Computed values

PBEsol run on Bi2Te3 (Fdd2) finished: formation energy from the elements = -0.12 eV per atom; vs observed: Bi2Te3 (trigonal, R-3m): formation enthalpy -79 kJ/mol
r²SCAN+rVV10 run on triclinic C₁₀H₁₀O₄S₂ (P-1) finished: calculated minimum direct band gap = 3.274 eV
HSE06 run on orthorhombic francium potassium manganese fluoride (FrKMnF₅) (Pmmm), +5.4% shear deformation between [001] and [100] (remark: doubtful) finished: harmonic mean of the directional hole effective masses = 2.596 mₑ
r²SCAN run on trigonal Co-Au-Al-Bi compound CoAu₅Al₂Bi₂ (P3m1) finished: N(E) within ~0.2 eV of E_F = 0.415 states/eV per atom
r²SCAN run on rhombohedral KAg₂PCl₆ (R3), biaxial ε_∥ = +1%, (0001) plane finished: calculated bandgap = 2.92 eV
r²SCAN run on tetragonal ordered Cs₀.₅Rb₀.₅HCl₂ (I422), at 1.5 GPa finished: CBM effective mass = 0.44 mₑ
SevenNet-l3i5 (machine-learned potential) run on monoclinic ordered Sn₀.₂Ge₀.₈S (C2/m) finished: cell volume per atom = 21.3 A^3/atom
vdW-DF2 run on cubic silver germanide (Ag₇Ge) (Fm-3m) finished: N(E) within ~0.2 eV of E_F = 0.277 states/eV per atom
r²SCAN run on tetragonal Mg-Pd-Ag compound MgPd₅Ag₂ (I4/mmm) finished: incompressibility = 141 GPa
r²SCAN+D4 run on orthorhombic C₂N₂O₃ (Pnma) (remark: doubtful: it includes the strain energy of another functional's geometry) finished: formation energy from the elements = 0.49 eV per atom
MACE-MPA-0+D3(BJ) (machine-learned potential) run on monoclinic monosilane (C2/c), at 8 GPa finished: cell volume per atom = 8.2 A^3/atom
HSE06 run on monoclinic ordered KIn₀.₅Ga₀.₅Te₂ (C2) finished: D_calc = 4.117 g/cm^3, mean nearest-neighbour distance = 2.876 Å, length of lattice vector a = 10.38 Å, lattice parameter b = 30.82 Å, c-axis lattice parameter = 7.806 Å, ∠(a, c) of the conventional cell = 131.5 °